Simulation summary

Pt2IrPd3Ge3 [Pm, #6], biaxially strained by -3% in the (010) plane by r²SCAN => density of states within about 0.2 eV of the Fermi level 0.263 states/eV per atom, mean in-plane stress, positive in tension -7.335 GPa
MoP [Fm-3m] by PET-OMat-S (machine-learned potential) => energy relative to the WC type structure 682.1 meV/atom